{"compound": "Ti grain-boundary diffusion in fcc Al along the Σ5 (310)[001] symmetric tilt boundary", "method": "DFT (PBEsol)", "remark": "the same calculation in r2SCAN missed its lab check", "total activation energy for diffusion along [001] [eV]": 1.36, "total activation energy for diffusion along [13̄0] [eV]": 1.79}
{"compound": "Ta self-diffusion along the Σ5 (210)[001] symmetric tilt grain boundary in bcc Ta", "method": "r2SCAN meta-GGA", "remark": "this method missed its lab check", "total activation energy for diffusion along [001] [eV]": 2.39, "total activation energy for diffusion along [12̄0] [eV]": 2.02, "activation energy in the easiest direction minus the bulk value [eV]": -1.87}